Computed values

PBEsol+SOC run on tetragonal zinc cobalt oxide ZnCo2O4 in I41/amd, Ni-for-Co substitution, substitution level 1/8 finished: net magnetic moment of the simulation cell (spin only) = 0.999 μ_B, maximum local spin moment = 0.807 μ_B, maximum magnitude of the site-projected orbital moment = 0.066 μ_B
r2SCAN+rVV10 run on magnesium manganese chloride Mg2MnCl6, S-for-Cl substitution (next to 1 Mg and 2 Mn) in a sheet, substitution level 1/18 finished: net magnetic moment of the simulation cell (spin only) = 14 μ_B, maximum local spin moment = 4.546 μ_B
PBEsol+U run on monoclinic scandium vanadium oxide Sc2V2O7 in C2/m, S-for-O substitution (2-fold site), 3.57% S-doped finished: net magnetic moment of the simulation cell (spin only) = 8 μ_B, maximum local spin moment = 1.284 μ_B
PBEsol run on orthorhombic ZnSiO3 in Pnma, In-for-Si substitution, 25% In-doped (remark: doubtful: the moment doesn't fit the electron count, so bands are partly filled on this k-mesh) finished: net magnetic moment of the simulation cell (spin only) = 0.864 μ_B, maximum local spin moment = 0.178 μ_B
r2SCAN run on MgLa2GeO6 in R-3, K substituting for La, 1 in 6 finished: net magnetic moment of the simulation cell (spin only) = 2 μ_B, maximum local spin moment = 0.360 μ_B
r2SCAN run on cubic cesium potassium iridium fluoride Cs2KIrF6 in Fm-3m, Pb-for-Ir substitution, substitution level 1/4 finished: net magnetic moment of the simulation cell (spin only) = 1 μ_B, maximum local spin moment = 0.328 μ_B
PBEsol run on tetragonal Ta5Mo4Fe intermetallic in P4/mmm, neutral vacant Ta site (site 1 of 3), calculated in a cell of 40 atoms (remark: doubtful) finished: net magnetic moment of the simulation cell (spin only) = 2.032 μ_B
OFR2 run on triclinic In5Ga3P5Sb3 in P1, Ru-for-Ga substitution (site 2 of 3), substitution level 1/6 (remark: doubtful: the moment doesn't fit the electron count, so bands are partly filled on this k-mesh) finished: net magnetic moment of the simulation cell (spin only) = 0.772 μ_B, maximum local spin moment = 0.337 μ_B
BEEF-vdW run on orthorhombic rubidium terbium zinc telluride RbTbZnTe3 in Cmcm, neutral vacant Zn site, calculated in a cell of 36 atoms (remark: not the ground state; doubtful) finished: net magnetic moment of the simulation cell (spin only) = 34.33 μ_B, maximum local spin moment = 5.666 μ_B
PBEsol run on monoclinic gold gallium sulfide AuGaS2 in Cc, Sn-for-Ga substitution, substitution level 1/8 finished: net magnetic moment of the simulation cell (spin only) = 0.997 μ_B, maximum local spin moment = 0.160 μ_B
PBEsol run on wurtzite-stannite Cu2CdGeS4 in Pmn21, Br substituting for S (site 2 of 3), 1 in 16 finished: net magnetic moment of the simulation cell (spin only) = 0.926 μ_B, maximum local spin moment = 0.168 μ_B
r2SCAN run on triclinic Cd3ZnS3Te in P1, Sb-for-Cd substitution (site 2 of 6), substitution level 1/12 finished: net magnetic moment of the simulation cell (spin only) = 1 μ_B, maximum local spin moment = 0.315 μ_B
optB86b-vdW run on FeMnAl2 in P4/mmm, Zn substituting for Fe, 1 in 8 (remark: doubtful: the result may owe much to the strain of another method's geometry) finished: net magnetic moment of the simulation cell (spin only) = 17.52 μ_B, maximum local spin moment = 2.639 μ_B
LDA run on trigonal MnS2O6F2 in P-3, neutral vacant F site, calculated in a cell of 33 atoms finished: net magnetic moment of the simulation cell (spin only) = 14 μ_B, maximum local spin moment = 4.629 μ_B
TASK run on trigonal TiSi3C4 in P3m1, vanadium-for-Ti substitution (site 1 of 2), 12.5% V-doped finished: net magnetic moment of the simulation cell (spin only) = 1 μ_B, maximum local spin moment = 0.498 μ_B
r2SCAN+D3(BJ) run on In5Ga3Se4S4 in P1, Br substituting for Se (site 2 of 4), 1 in 8 (remark: doubtful: the moment doesn't fit the electron count, so bands are partly filled on this k-mesh) finished: net magnetic moment of the simulation cell (spin only) = 0.556 μ_B, maximum local spin moment = 0.064 μ_B
PBEsol run on AcCN2F in P21/m, Sb substituting for C, 1 in 6 finished: net magnetic moment of the simulation cell (spin only) = 1 μ_B, maximum local spin moment = 0.283 μ_B
WC run on calcium manganese chloride CaMnCl6, neutral vacant Cl site in a sheet, calculated in a cell of 32 atoms finished: net magnetic moment of the simulation cell (spin only) = 13 μ_B, maximum local spin moment = 3.530 μ_B
LDA run on monoclinic lithium niobium oxide Li2NbO3 in C2/m, Cd-for-Li substitution (site 3 of 3), substitution level 1/12 (remark: doubtful) finished: net magnetic moment of the simulation cell (spin only) = 0.004 μ_B, maximum local spin moment = 0.001 μ_B
HSE12 run on hexagonal Mo3VS6Se2 in P-6m2, Cl-for-S substitution (site 2 of 3), substitution level 1/18 finished: net magnetic moment of the simulation cell (spin only) = 2.128 μ_B, maximum local spin moment = 1.419 μ_B
r2SCAN+rVV10 run on ilmenite NiTiO3 in R-3, K-for-Ti substitution, substitution level 1/8 (remark: not the ground state) finished: net magnetic moment of the simulation cell (spin only) = 13 μ_B, maximum local spin moment = 1.649 μ_B
r2SCAN+rVV10 run on cubic Cs2MgFeC6N6 in Fm-3m, Al-for-C substitution, substitution level 1/12 finished: net magnetic moment of the simulation cell (spin only) = 1 μ_B, maximum local spin moment = 0.604 μ_B
PBEsol run on α-V2O5 in Pmmn, Br-for-O substitution (1-fold site), substitution level 1/20 finished: net magnetic moment of the simulation cell (spin only) = 1 μ_B, maximum local spin moment = 0.193 μ_B
SOGGA run on orthorhombic Cs4HBr3 in Cmmm, Te-for-Br substitution (site 1 of 2), 16.7% Te-doped finished: net magnetic moment of the simulation cell (spin only) = 1 μ_B, maximum local spin moment = 0.332 μ_B